{"compound": "monoclinic In6PAs2Sb3", "space_group": "Cm", "system": "biaxially strained by -0.5% in the (100) plane", "method": "MACE-MPA-0 (machine-learned potential)", "volume [Å³ per atom]": 26.7}
{"compound": "orthorhombic IrHf2VO8", "space_group": "Cmm2", "method": "DFT (r2SCAN)", "volume [Å³ per atom]": 11.3}